{"compound": "a free-standing (-111) film of 6 cation layers cut from monoclinic (P21/c) ZrO2", "system": "bare, doped with 1 Ge for Zr per 44 Å² cell, dopants in the outermost cation layer", "method": "LDA on r2SCAN+rVV10 geometries", "remark": "not checked against measurements", "solution energy E_sol of Ge from rutile-type GeO₂, with release of monoclinic ZrO₂ [eV per Ge]": 0.573, "dopant-induced shift in the vacuum-level step ΔE_vac (dopant side minus far side) [eV]": -0.11}